- Sr4Pd5Zn3 (space group P-6m2, #187), Mg_{Zn} (site 2 of 2), 1 out of 9: DFT-r2SCAN N(E) within ~0.4 eV of EF 0.367 states/eV per atom
- Mn4AlGe (space group Pmc2_1, #26), neutral Mn_{Al}, relative to the pure elements, supercell of 24 atoms: PET-OMat-S (machine-learned potential) formation energy E_f 0.5 eV